Crystal; Space group; Theory; Result
RhNiAsO6; P-31c; r2SCAN+U; "one-dimensional rms displacement of Ni atoms at 298 K 0.067 Å; one-dimensional rms displacement of Rh atoms at 298 K 0.053 Å; one-dimensional rms displacement of As atoms at 298 K 0.059 Å; one-dimensional rms displacement of O atoms at 298 K 0.069 Å"
K4CoO4; P42/nmc; r2SCAN+U; "one-dimensional rms displacement of K atoms at 298 K 0.135 Å; one-dimensional rms displacement of Co atoms at 298 K 0.098 Å; one-dimensional rms displacement of O atoms at 298 K 0.130 Å"